DFT results

amorphous Si₄O₅N₂ with one added La atom, charge 0 e, most stable site in each amorphous cell, cell-averaged by r2SCAN (remark: this method missed its lab check; a learned potential made the glass) → nearest-neighbour distance from La 2.26 angstrom
an extra La atom in amorphous SiOₓ with x = 1.75, charge +1, mean over cells' lowest sites by r2SCAN (remark: this method missed its lab check; the glass is a bond-switching model) → nearest-neighbour distance from La 2.13 angstrom